Computed values

1. orthorhombic titanium orthosilicate (TiSiO4) in Cmmm, no. 65, +1.5% equibiaxial strain in (001), other strain components zero: DFT (PBE) calculated energy band gap 1.14 eV
2. tetragonal WMoS6 in P4/mmm, no. 123: DFT (PBE) calculated energy band gap 0.00 eV